Crystal  Space group  Functional  Result
GaIn3P2Sb2  Amm2  r²SCAN  volume per atom 28.7 A^3/atom
CuTi3  Pm-3m  BLYP  E_form 0.00 eV per atom